First-principles data

elpasolite YLiCs2Cl6 in No. 225
functional: PET-OMAD-S+D3(BJ) (machine-learned potential)
remark: without LO-TO splitting
highest zone-center phonon frequency: 296 cm-1

SiWO4 in No. 65, with the lattice vectors of SiGeO4
functional: LDA
remark: without LO-TO splitting
highest zone-center phonon frequency: 1088 cm-1

AlGaAsSb in No. 160
functional: PBEsol
remark: without LO-TO splitting
highest zone-center phonon frequency: 350 cm-1

CoCl2, 2D sheet, biaxially strained in plane by +1.2%
functional: PBE
remark: without LO-TO splitting
highest zone-center phonon frequency: 236 cm-1

InLiTe2 in No. 156, (0001) in-plane biaxial strain of +1.5%
functional: PET-MAD-S 1.6 (machine-learned potential)
remark: without LO-TO splitting
highest zone-center phonon frequency: 358 cm-1

ZrPdSn in F-43m
functional: PBEsol
remark: without LO-TO splitting
highest zone-center phonon frequency: 199 cm-1

AlGaNP in No. 156
functional: r2SCAN
remark: without LO-TO splitting
highest zone-center phonon frequency: 675 cm-1

BaNa2NI in No. 123
functional: PBEsol
remark: without LO-TO splitting
highest zone-center phonon frequency: 282 cm-1